crystal; space group; case; functional; remark; specific surface energy [J/m2]
Ga3AsSb2; P3m1; (11-20) face, 8.6 Å thin film; PBE; -; 0.43
TiVCo2Si2; P21/m; (010) surface, 3.6 Å film; MACE-MPA-0 (machine-learned potential); -; 2.32
gallium aluminum sulfide GaAlS3; C2/m; (010) face, 5.4 Å thin film; PBEsol; doubtful: the cells may differ in a second way, such as a distortion that only some of them made, so their differences needn't come from the stated change; 0.26
clinopyroxene MgGeO3; C2/c; (001) surface, 10.3 Å film; PET-MAD-S 1.6 (machine-learned potential); -; 1.40
titanium molybdenum silicide TiMoSi4; F222; (110) face, 8.0 Å thin film; LDA; -; 2.69
double perovskite Cs2AgInF6; Fm-3m; (110) surface, 9.6 Å film; PET-OMAD-S (machine-learned potential); -; 0.29
Mn2V2O7 (manganese pyrovanadate); C2/m; (010) face, 12.8 Å thin film; PET-OMat-S (machine-learned potential); -; 0.61
Cu2InAlO4; C2/m; (010) surface, 7.5 Å film; SevenNet-l3i5+D3(BJ) (machine-learned potential); -; 1.09
Pd-Ni compound PdNi; C2/m; (001) face, 17.3 Å thin film; PBEsol; -; 2.10
Ga2S2Te; I4_1md; (100) face, 7.2 Å thin film; PBE+D3(BJ); doubtful: it includes the strain energy of another functional's geometry; 0.51
niobium molybdenum palladium silicide NbMoPd2Si2; Pmn2_1; (100) face, 7.4 Å thin film; vdW-DF-C09; doubtful: it includes the strain energy of another functional's geometry; 2.69
cobalt nickel silicide CoNiSi4; R-3m; (11-20) face, 7.5 Å thin film; PBE; doubtful: it includes the strain energy of another functional's geometry; 1.48
Pt-Ni-Ga compound PtNiGa2; P4/mmm; (110) face, 8.5 Å thin film; LDA; doubtful: it includes the strain energy of another functional's geometry; 1.22
cubic tin telluride; -; (001) face, 12.6 Å thin film; PBEsol; -; 0.23
CoPtGeSi; Pmc2_1; (010) face, 12.1 Å thin film; r²SCAN; doubtful: it includes the strain energy of another functional's geometry; 1.90
zirconium platinum silicide ZrPtSi; Pnma; (001) face, 11.4 Å thin film; PBE; -; 2.30